Calculated properties

MgNiMn₃O₈ (R3̄m, rhombohedral) was studied in r2SCAN+U (remark: without scattering by spins), where its BTE-calculated LTC along the a axis at 300 K using r2SCAN+U equals 22.82 W m⁻¹ K⁻¹, its lattice contribution to the thermal conductivity along b at 300 K (Peierls–Boltzmann equation, r2SCAN with a Hubbard U correction) equals 22.82 W m⁻¹ K⁻¹, its κph ∥ c (300 K, BTE, r2SCAN with Hubbard U) equals 10.28 W m⁻¹ K⁻¹, its phonon thermal conductivity κph in the direction where it is highest, from the Boltzmann equation with r2SCAN+U at 300 K equals 22.82 W m⁻¹ K⁻¹ and its average κL at 300 K without isotope scattering (r2SCAN+U, phonon BTE) equals 18.90 W m⁻¹ K⁻¹.

Within r2SCAN+U+rVV10, Ba₄CaCu₂O₆(CO₃) (Amm2, orthorhombic) is found to have a bulk modulus K of 85 GPa.

Within a fit to the RPA's screening (on r2SCAN's bands), SnGeS₃ (P2₁/c, monoclinic) is found to have an inverse screening length of 1.21 Å⁻¹.

strontium orthogermanate (Sr₂GeO₄) (I4/mmm, tetragonal) was studied in HSE06 hybrid DFT, where its atomic volume equals 12.9 Å^3/atom.